tetragonal MgLa2N2 (space group I4/mmm, No. 139) / LDA / density of states within about 0.4 eV of the Fermi level 0.325 states/eV per atom
PtV2Te6, Cl substituting for Te (next to 1 Pt and 2 V) in a sheet, 1 in 18 / PBEsol / density of states within about 0.4 eV of the Fermi level 0.575 states/eV per atom / spin polarisation near the Fermi level -11.83 % / net spin moment of the cell 4.691 μB / largest spin moment on one atom 1.278 μB
hexagonal ScZrPd4Ga2 (space group P-6m2, No. 187) / HSE06 / density of states within about 0.4 eV of the Fermi level 0.471 states/eV per atom
cubic Ra2ScWO6 (space group Fm-3m, No. 225), tantalum at the tungsten position (Ta_W), 1 in 4 / HSE03 / density of states within about 0.4 eV of the Fermi level 0.253 states/eV per atom
hexagonal Ti3FeAl3Si2 (space group P-62m, No. 189), vanadium at the titanium position, 5.56% V / MS0 / density of states within about 0.4 eV of the Fermi level 0.662 states/eV per atom
triclinic LaFeAl11 (space group P-1, No. 2), neutral vacant aluminum site (Va_Al) (next to 12 Al, 1 Fe and 1 La), 26-atom cell / r2SCAN-L / density of states within about 0.4 eV of the Fermi level 0.466 states/eV per atom
NbPt12Zn3 (space group P4/mmm), neutral N interstitial, 32-atom cell / r2SCAN-L / density of states within about 0.4 eV of the Fermi level 0.656 states/eV per atom
Sc4Si3 (space group I-43d), As substituting for Si, 1 in 12 / r2SCAN / density of states within about 0.4 eV of the Fermi level 0.559 states/eV per atom